With DFT-LDA, we obtain for InGeTe3 [P2_1/m] a formation enthalpy of -0.10 eV per atom.